| Formula | Case | Method | Remark | ΔE_rem (minimum over sites found, any ligands supplied by the surface) [eV] |
|---|---|---|---|---|
| O adsorbed on clean Rh(111), coverage 16.1 nm⁻² | removal of one surface atom as RhO2(g), A = 0.75 nm² per surface cell | r2SCAN+rVV10 | not checked against measurements; an upper bound; its electronic state is in doubt; r2SCAN+rVV10's magnetism here may be an artefact | 5.00 |
| Ge(100)(2×1)-H (one H atop each dimer atom) with 1.6 Cl per nm² substituted for H | removal of one surface atom as GeCl2(g), A = 1.28 nm² per surface cell | rev-vdW-DF2//r2SCAN+rVV10 | not checked against measurements; an upper bound | 3.88 |
| 4H-SiC(000-1):H (1 ML H on the top C layer) after substitution of 9.2 H nm⁻² by Br | removal of one surface atom as SiBr4(g), A = 0.98 nm² per surface cell | HSE06//r2SCAN+rVV10 | not checked against measurements; a rebuilt layer, which a real surface needn't reach; an upper bound; on the hexagonally stacked one of this polytype's two terraces | 3.58 |
| F-saturated Si(111) (one F bonded to each top Si atom) after 3.5 F per nm² has been adsorbed | removal of one surface atom as SiF4(g), A = 1.15 nm² per surface cell | r2SCAN+rVV10 | not checked against measurements; a rebuilt layer, which a real surface needn't reach; an upper bound | 2.19 |
| initially clean ZrN(100) with 2.4 nm⁻² of N replaced, each by 3 Cl | removal of one surface atom as ZrCl(g), A = 0.84 nm² per surface cell | r2SCAN+rVV10 | not checked against measurements; an upper bound | 7.90 |
| F adsorbed on clean Cu(100), coverage 7.9 nm⁻² | removal of one surface atom as Cu(g), A = 1.01 nm² per surface cell | RPBE//r2SCAN+rVV10 | not checked against measurements; an upper bound | 3.01 |
| cubic TaN(100) + 15.6 O/nm² (adsorbed on the bare surface) | removal of one surface atom as Ta(g), A = 0.77 nm² per surface cell | r2SCAN+rVV10 | not checked against measurements; a rebuilt layer, which a real surface needn't reach; an upper bound; r2SCAN+rVV10's magnetism here may be an artefact; the slab may be too thin; the starting surface has a lower form | 14.56 |
| previously adsorbate-free (110) face of InP loaded with 8.2 HBr per square nanometer | removal of one surface atom as PBr3(g), A = 1.47 nm² per surface cell | r2SCAN+rVV10 | not checked against measurements; a rebuilt layer, which a real surface needn't reach; an upper bound | 5.44 |